DFT results

crystal  symmetry  case  theory  remark  result
MoSeTe$_{3}$W  P3m1  -  r2SCAN+rVV10  -  r.m.s. amplitude of thermal vibration of W along the c-axis at T = 298 K 0.069 Å; rms thermal displacement of W atoms normal to the c axis at 298 K 0.074 Å; r.m.s. amplitude of thermal vibration of Mo along the c-axis at T = 298 K 0.068 Å; rms thermal displacement of Mo atoms normal to the c axis at 298 K 0.076 Å; r.m.s. amplitude of thermal vibration of Te along the c-axis at T = 298 K 0.075 Å; rms thermal displacement of Te atoms normal to the c axis at 298 K 0.079 Å
AsIrP  P2$_{1}$/c  holes  HSE06 with spin–orbit coupling  -  maximum S²σ/τ at room temperature 14 ×10¹⁰ W/(m K² s); maximum S²σ/τ at 600 K 41 ×10¹⁰ W/(m K² s); maximum S²σ/τ at 900 K 69 ×10¹⁰ W/(m K² s)
Ba$_{3}$Cl$_{2}$In$_{2}$O$_{5}$  I4/mmm  holes  r2SCAN with spin–orbit coupling  -  maximum S²σ/τ at room temperature 9.1 ×10¹⁰ W/(m K² s); maximum S²σ/τ at 600 K 17 ×10¹⁰ W/(m K² s); maximum S²σ/τ at 900 K 25 ×10¹⁰ W/(m K² s)
PbCo2(HPO3)3  Cm  -  r2SCAN+U and HSE06  -  highest longitudinal-optic (LO) polar mode frequency 2553 cm⁻¹
BaCrS$_{2}$  P4/nmm  at 300 K  DFT (r2SCAN)  -  κ$_{L}$ ∥ a (within one 100 nm grain) 3.0 W/(m·K); lattice thermal conductivity along the b axis within a single 100 nm grain 3.0 W/(m·K); lattice thermal conductivity κ$_{L}$ of an individual 100 nm crystallite along the c axis 1.5 W/(m·K)
Mg$_{3}$O$_{4}$Zn  Pmmm  -  DFT (r2SCAN)  -  E above hull 23 meV per atom; E$_{coh}$ per atom 4.86 eV per atom; ρ 4.47 g/cc
Ca$_{2}$O$_{4}$V  I$\bar{4}$2d  -  r2SCAN+U and HSE06  signs depend on the cell's orientation  piezoelectric coefficient e14 -0.05 C/m²; piezoelectric coefficient e36 0.42 C/m²
MgO$_{8}$P$_{2}$Sn  C2/m  at 600 K  DFT (r2SCAN)  -  median phonon group velocity (heat-carrying modes, minimum-κ direction) 2.0 km s⁻¹; median lifetime of the phonons responsible for heat conduction along the hardest heat-flow direction 3.0 ps